compound	space group	functional	result
N2 Sr1 Zr1	R-3m	r2SCAN	volume per atom 14.6 Å³ per atom
Bi1 La2	I4/mmm	r2SCAN+rVV10	volumetric mass density 7.96 g/cm^3; formation energy with respect to competing phases -32 meV atom⁻¹; cohesion energy 4.60 eV atom⁻¹; Fermi-level density of states 0.79 per eV per atom